Computed values

the aqueous cleavage of the Ti-O bond of Ti(OH)3-OTi(OH)3 (a cluster model of TiO2) by HF, 6 further explicit waters, etchant at 1 mol/L, a path on which the metal first binds the new group
functional: LC-ωPBE-D3(BJ)/SMD//B3LYP-D4
remark: this method missed its lab check; includes the metal's uptake of water; the metal may hold too few waters; forms with a further bridge, which can be much lower, were left out
Gibbs free energy of the reactant complex relative to the separated reactants at 25 °C: -13.1 kJ/mol
G<sub>rel</sub> of the 1st TS (forming Ti–F bond, 25 °C, zero at separated reactants): 15.4 kJ/mol
free energy at 25 °C of the intermediate with the bond unbroken and a new non-aqua ligand on the metal centre, relative to the isolated reactants: -38.8 kJ/mol
Gibbs free energy of TS2 (Ti–O bond cleavage) relative to the separated reactants at 25 °C: -9.2 kJ/mol
Gibbs free energy of the product complex relative to the separated reactants at 25 °C: -16.6 kJ/mol

indium zinc oxide (amorphous, 1 In per 3 Zn), O atom (bonded to 4 Zn; 3.90 Å from the defect) at an O vacancy (charge +2; the missing O was bonded to 1 In and 3 Zn; nearest metals Zn at 2.1 Å, Zn at 2.1 Å, In at 2.5 Å, Zn at 2.8 Å and In at 3.3 Å)
functional: DFT (r2SCAN)
remark: such values missed their lab check; a learned potential made the glass
NQCC C_Q for ¹⁷O: -2.26 MHz
η<sub>Q</sub>: 0.81

TiSi<sub>2</sub> [Fddd], point defect Bi<sub>Ti</sub>, rich limits set by the pure elements or spontaneous vacancies, ignoring other compounds
functional: optB86b-vdW on r2SCAN geometries
remark: not checked against measurements
heat of solution of bulk bismuth at the Ti-rich limit: 5.78 eV
heat of solution of bulk bismuth at the Si-rich limit: 4.12 eV

freestanding (001)-oriented monoclinic Hf<sub>0.5</sub>Zr<sub>0.5</sub>O<sub>2</sub> (P21/c) thin film with a thickness of 6 cation layers, Hf and Zr in alternate planes, 2×1 cell, bare, doped with 1 N for O and 1 F for O per 53 Å² cell, dopants in the middle layers
functional: r2SCAN+rVV10
remark: not checked against measurements
solution energy of N taking up HF and NH<sub>3</sub> and giving off H<sub>2</sub>O: 1.854 eV per N

free-standing (111) slab of polar orthorhombic (Pca21) Hf<sub>0.5</sub>Zr<sub>0.5</sub>O<sub>2</sub> with 6 cation layers, polar axis c, Hf and Zr in alternate planes, 1×2 cell, with 2 × (OH⁻ added on the positive face and H⁺ added on the negative face), doped with 1 Si for Hf per 91 Å² cell, dopants in the middle layers
functional: r2SCAN+rVV10
remark: not checked against measurements
average ECN of Si: 4.5
⟨d<sub>bond</sub>⟩ of Si: 1.757 angstrom
average Bader charge on the silicon atoms: 3.18 e
average change in bond vectors far from the dopants: 0.02 angstrom

CaF<sub>2</sub>(111), reaction Ca* + 2 F* + 2 HNMe2(g) → Ca vacancy + Ca(NMe2)2(g) + 2 HF(g) at a top Ca atom (originally bonded to 7 F), 1.52 nm² cell
functional: HSE06-D3(BJ)//r2SCAN+rVV10
remark: r2SCAN+rVV10 missed its lab check on which materials etch
net reaction energy per atom removed: 9.69 eV

amorphous In-Zn oxide (In:Zn = 1:5), O atom (neighbours Zn at 1.84 Å (which has 4 O), Zn at 1.96 Å (4 O), Zn at 2.00 Å (5 O), In at 2.54 Å (5 O)), defect-free, quenched sample 2, 1 eV broadening, energy scale calibrated to ZnO's measured peak
functional: r2SCAN with a full core hole
remark: such values missed their lab check; a learned potential made the glass
oxygen K-edge photoabsorption onset (defined by σ reaching 0.25 Mb): 531.59 eV
centre of gravity of the oxygen K-edge X-ray absorption spectrum over 528–548 eV: 538.62 eV
energy of the 1st of 4 peaks in the oxygen K-edge X-ray absorption spectrum: 533.0 eV
position of the 2nd of 4 oxygen K-edge absorption peaks: 536.6 eV
O K-edge absorption peak energy (3rd of 4 peaks): 541.5 eV
O K-edge XAS peak position (4th of 4 peaks): 546.7 eV

Al/P co-doped tetragonal HfO<sub>2</sub> (P42/nmc) with 6.25% Al and 6.25% P on the cation sites, stress-free, one quasi-random Hf28Al2P2O64 cell
functional: r2SCAN+rVV10
remark: the tetragonal cell is distorted, and is tetragonal only on average
mean Bader charge on P atoms: 3.88 e

C [Fd-3m], Ge<sub>C</sub>-C<sub>i</sub> complex, charge +1, spin 1/2, about C1 symmetry, nucleus: C with 3 C at 1.39 to 1.50 Å and 1 Ge at 1.82 Å, 2.13 Å from the atom with the most spin
functional: hybrid DFT (HSE06)
¹³C isotropic hyperfine parameter a<sub>iso</sub>: 82.0 MHz
dipolar part of the ¹³C hyperfine interaction, (A∥ − A<sub>iso</sub>)/2: 9.85 MHz
Voronoi spin population of the atom: 0.078 electrons
s contribution to the site's PAW-sphere spin magnetisation: 0.012 electrons
p-projected spin magnetization within the atom's PAW sphere: 0.047 electrons

non-crystalline In–Ga–Zn oxide with [In]:[Ga]:[Zn] = 3:1:1, O atom (bonded to 3 In and 1 Zn at 1.91 to 2.46 Å), defect-free, quenched sample 6
functional: DFT (r2SCAN)
remark: such values missed their lab check; a learned potential made the glass; the sign means little, as η is near 1
NQCC C_Q for ¹⁷O: -3.10 MHz
η<sub>Q</sub>: 1

ZrC [Fm-3m], point defect Ag<sub>i</sub>
functional: DFT (r2SCAN)
remark: not checked against measurements; it pushes an atom of C off its site
Ag defect formation energy (reference: elemental bulk Ag): 7.25 eV

CaNiIn4 [Cmcm], (001) top surface, current along [100], single crystal with fully diffuse surfaces
functional: r2SCAN + a Boltzmann size-effect model
remark: not checked against measurements; its bulk resistivity comes from a calculation that missed its lab check
ρ<sub>film</sub> (5 nm, 295 K): 23.0 μΩ·cm
ρ<sub>film</sub> (10 nm, 295 K): 16.5 μΩ·cm
ρ<sub>film</sub> (20 nm, 295 K): 12.9 μΩ·cm